At the RPBE//rev-vdW-DF2 level, the reaction Mo(CH3NCH2)(N(CH3)2)* → Mo(N(CH3)2)* + CH3NCH2* on Mo(110) (remark: this method puts whole depositions too far uphill) shows an energy of reaction with all species adsorbed separately of 0.47 eV.